Computed values

Calculations on W replacing Ni (W_Ni) in B2 AlNi [No. 221] with GGA-PBEsol (remark: not checked against measurements) yield a formation energy relative to the unstrained crystal at -1.5% hydrostatic volume strain of 144 meV, a formation energy relative to the unstrained crystal at +1.5% hydrostatic volume strain of -136 meV, a change in defect formation energy at -2% biaxial strain in the (001) plane of 91 meV, a change in defect formation energy at +2% biaxial strain in the (001) plane of -170 meV, a ΔE^f (σ ∥ [100], ε = -1%) of 15 meV and a ΔE^f (σ ∥ [100], ε = +1%) of -24 meV.